DFT results

## Sr2SbBr (space group I41/amd), (001) surface, 10.0 Å film
PET-OMAD-S (machine-learned potential) results
specific surface energy: 0.31 J/m2

## Sr2MnTeO6 (space group I4/m), (100) surface, 11.2 Å film
r2SCAN results
remark: not the ground state
specific surface energy: 0.75 J/m2

## V<sub>4</sub>W<sub>5</sub>(0 1 0) surface (space group C2/m, monoclinic), 4.3 Å film
HSE06 results
remark: doubtful: it includes the strain energy of another functional's geometry
specific surface energy: 3.39 J/m2

## Ge5Si4C (space group R3m), (11-20) surface, 7.6 Å film
PBEsol results
specific surface energy: 0.90 J/m2